{"formula": "AlSi2NbO8", "sg": "I-4m2", "xc": "HSEsol", "calculated band gap [eV]": 4.8}
{"formula": "rutile TiO2", "sg": "P42/mnm", "case": "+2.4% biaxial strain in the (001) plane", "experiment": "unstrained TiO2 (rutile, P42/mnm): band gap 3.05 eV (crystalline)", "xc": "GW (G0W0@PBEsol)", "calculated band gap [eV]": 3.3}
{"formula": "ScBiO3", "sg": "P63/mmc", "xc": "PBE0", "calculated band gap [eV]": 3.5}
{"formula": "CuO", "sg": "Cmce", "case": "-1.2% biaxial strain in the (001) plane", "xc": "rev-vdW-DF2", "calculated band gap [eV]": 0.0}
{"formula": "AgLi2CuS2", "sg": "P-6m2", "case": "at 4 GPa", "xc": "PBEsol", "calculated band gap [eV]": 0.2}
{"formula": "Ta6NbC7", "sg": "R-3m", "case": "under 12 GPa", "xc": "r2SCAN", "calculated band gap [eV]": 0.0}
{"formula": "Ti6GaBSb", "sg": "P-6", "xc": "LDA", "calculated band gap [eV]": 0.0}
{"formula": "SnSi4C5", "sg": "P3m1", "case": "+0.75% isotropic strain within the (0001) plane", "xc": "HSE06@PBE", "calculated band gap [eV]": 1.8}
{"formula": "hafnium orthosilicate", "sg": "F-43m", "experiment": "HfSiO4 (amorphous): band gap 6.0 eV", "xc": "PBE0", "calculated band gap [eV]": 7.1}
{"formula": "TiVCl6", "sg": "P-31m", "case": "uniaxial strain ε = +0.8% along [0001]", "xc": "vdW-DF-cx", "calculated band gap [eV]": 0.0}
{"formula": "SnGe3S2Se2", "sg": "Pm", "xc": "GLLB-SC", "calculated band gap [eV]": 1.4}
{"formula": "Ca2Sc2CAs2", "sg": "P-6m2", "case": "+3.6% uniaxial strain along [0001], other dimensions held", "xc": "HSE06", "calculated band gap [eV]": 0.0}
{"formula": "Cs2CuSbF6", "sg": "P4/mmm", "xc": "PBE0", "calculated band gap [eV]": 2.3}
{"formula": "MnSiSb2", "sg": "P3m1", "case": "+3% biaxial strain in the (0001) plane, other dimensions held", "xc": "PBEsol", "calculated band gap [eV]": 0.0}
{"formula": "paraelectric SnPS3", "case": "+1.5% isotropic strain within the (001) plane", "xc": "PBE", "calculated band gap [eV]": 1.8}
{"formula": "YInAlN3", "sg": "P4mm", "xc": "PBE0", "remark": "doubtful: the step to a band edge, which was taken from another method's bands, may not hold here", "calculated band gap [eV]": 1.7}
{"formula": "Ba3HfZr2O9", "sg": "Cmmm", "case": "-3% isotropic strain within the (001) plane", "xc": "HSE06@PBE", "calculated band gap [eV]": 5.1}
{"formula": "Al5Sb4Bi", "sg": "I-4m2", "xc": "PBE", "calculated band gap [eV]": 0.9}
{"formula": "Mo2S3Te", "sg": "P3m1", "xc": "HSE06", "calculated band gap [eV]": 0.6}
{"formula": "Cd4Se3Te", "sg": "P3m1", "case": "+2.4% biaxial strain in the (0001) plane", "xc": "PBE", "calculated band gap [eV]": 0.1}
{"formula": "matlockite-type BaFCl", "sg": "P4/nmm", "xc": "PBEsol", "calculated band gap [eV]": 5.3}
{"formula": "TlSbO3", "sg": "R-3", "xc": "r2SCAN", "calculated band gap [eV]": 1.3}
{"formula": "CuAu-ordered GaAlAs2", "sg": "P-4m2", "case": "-1.5% biaxial strain in the (001) plane, other dimensions held", "xc": "HSE06@PBE", "calculated band gap [eV]": 1.7}
{"formula": "Nb2SeTe3", "case": "two-dimensional crystal, +1.6% uniaxial strain along the shortest lattice vector", "xc": "LDA", "calculated band gap [eV]": 0.0}